Calculated properties

first intermediate in the aqueous cleavage of the Si-Ge bond of SiH2(OH)-GeH3 (a cluster model of SiGe) by F⁻ with NH4⁺, 3 further explicit waters, etchant at 1 mol/L, its parts already together, associative path; at this point: adduct / B3LYP-D4/C-PCM / Si-Ge distance (bond to the leaving group): 2.406 Å / Si-F distance (new bond): 1.869 Å / angle between the new bond and the bond to the leaving group: 86 degrees